DFT results

Sr2NiPt3Ga4 [No. 115] by r²SCAN -> ΔHf -0.81 eV atom⁻¹
K2TlGaF6 [No. 148] by r²SCAN -> valence-band separation Ev1 − Ev2 1.51 eV
Sc2Fe3Si [No. 166] by r²SCAN -> V/N 14.5 Å³ per atom
Mn4AlGeC2 [No. 187] by r²SCAN -> CIE L* 78, CIE 1976 a* coordinate 1, CIE b* 6, CIE 1976 a,b chroma 6
LaAg2SnSe4 [No. 10] by r²SCAN+rVV10 -> density of states at the Fermi energy including spin-orbit interaction 0.19 per eV per atom
GeVI4 [C2/m] by HSE06 -> size of the largest magnetic moment inside any vanadium atomic sphere 2.71 Bohr magnetons
CrTe5 [P2/m] by r²SCAN+rVV10 -> ΔHf -0.14 eV atom⁻¹
Gd3Ni7B2 [No. 194] by r²SCAN -> 2p orbital population per B atom (occupied states) 2.7, centre of gravity of the occupied B 2p states with respect to the Fermi energy -4.41 eV
Mo3Se3I [No. 148] by HSE06 -> theoretical VBM–CBM gap 0.00 eV
KHC4O4Cl2 [No. 1] by r²SCAN -> electron effective mass 5.00 m_0
ZnInGaTe2Se2 [C2] by r²SCAN+rVV10 shifted to the HSE06 gap -> theoretical offset of the absorption onset above the band gap 0.26 eV, photon energy at which the direct absorption coefficient reaches 10 μm⁻¹ 2.75 eV, direct optical absorption coefficient α at λ = 589 nm 1.7 per μm, ideal solar conversion efficiency of a 0.5 micron thick PV cell without phonon-assisted absorption 21.4 %
Zr3Ir2PdZnAl2 [Amm2] by r²SCAN -> Vzz(Pd) 7.39 ×10²¹ V/m², EFG asymmetry (Pd) 0.35, abs(CQ) for Pd 118 MHz, highest-frequency Pd NQR line 34.6 MHz, Vzz(Zn) 2.72 ×10²¹ V/m², EFG asymmetry (Zn) 0.27
C7H5CaNO5 [P21/c] by r²SCAN+rVV10 -> electron effective mass 12.00 m_0
NaFeP2O8 [No. 2] by r²SCAN+U -> electron DOS effective mass 23 m_0, effective density of states in the conduction band at 300 K 2.7e+21 cm⁻³, energy distance to the next-lowest conduction band with the same spin orientation 0.01 eV, effective hole mass 3.3 m_0, mdh* 3.3 m_0, effective DOS Nv (T = 300 K) 1.5e+20 cm⁻³
Li3CmI6 [No. 5] by r²SCAN+rVV10 -> ΔHf -1.43 eV atom⁻¹
Sr2ZnNbO6 [No. 148] by r²SCAN -> distance between the nearest niobium and oxygen atoms 1.97 Å, distance between the nearest zinc and oxygen atoms 2.03 Å, distance between the nearest strontium and oxygen atoms 2.58 Å
Ni(NH3)2Cl2 [No. 12] by r²SCAN+U+rVV10 -> electron DOS effective mass 11 m_0, effective density of states in the conduction band at 300 K 8.8e+20 cm⁻³, energy distance to the next-lowest conduction band with the same spin orientation 0.47 eV, effective hole mass 5.2 m_0, mdh* 10 m_0, effective DOS Nv (T = 300 K) 8e+20 cm⁻³
MnSnTeO6 [No. 150] by r²SCAN+U -> effective DOS Nv (T = 300 K) 3.1e+20 cm⁻³, energy offset ΔE to the next same-spin valence band 0.03 eV, energy spacing ΔE between the α- and β-spin valence-band tops 0.21 eV
MnTeI [No. 59] by r²SCAN+rVV10 -> theoretical energy gap Eg in the insulating spin channel 1.11 eV
La2In3Ge2 [C2/m] by r²SCAN -> average volume of lanthanum atoms by Bader partitioning 24.0 Å³, average volume of indium atoms by Bader partitioning 26.7 Å³, average volume of germanium atoms by Bader partitioning 25.6 Å³
BaMg2Si [No. 129] by r²SCAN -> Re(ε) at 633 nm 7.0, imaginary permittivity ε″ at 633 nm 23
Ba13Mg2 [No. 2] by r²SCAN -> average Ba Bader charge 0.26 e, average Mg Bader charge -1.62 e
Fr3Rb5H8 [R-3m] by r²SCAN+rVV10 -> ΔHf -0.25 eV atom⁻¹
Ca7Y [No. 225] by r²SCAN -> maximum local spin magnetic moment μ_spin within a sphere 0.08 Bohr magnetons
Mg5PtAu6 [No. 71] by r²SCAN -> 5d orbital population per Pt atom (occupied states) 9.3, centre of gravity of the occupied Pt 5d states with respect to the Fermi energy -2.69 eV, 5d orbital population per Au atom (occupied states) 9.8, centre of gravity of the occupied Au 5d states with respect to the Fermi energy -5.00 eV
KCuUS3 [No. 63] by r²SCAN -> average K Bader charge 0.84 e, average Cu Bader charge 0.45 e, average U Bader charge 2.08 e, average S Bader charge -1.12 e
Ba3In2Sn2 [No. 12] by HSE06 -> theoretical VBM–CBM gap 0.00 eV
Ba2HfOS3 [Immm] by r²SCAN shifted to the HSE06 gap -> refractive index na at 589 nm 2.30, nb(589 nm) 2.49, index of refraction for c-polarized light (589 nm) 2.47
SiSCl [No. 2] by r²SCAN+rVV10 -> ΔHf -0.96 eV atom⁻¹
Na2AgScF6 [No. 146] by r²SCAN -> V/N 14.2 Å³ per atom
Rb3Sr2NpS6 [No. 12] by r²SCAN+rVV10 -> effective hole mass parallel to b 3.6 m_0, hole effective mass mh* at 2° from [100] 10 m_0
La4Sn2O [No. 11], Sn-119 Mossbauer data by r²SCAN -> average isomer shift relative to CaSnO3 or SnO2 1.87 mm/s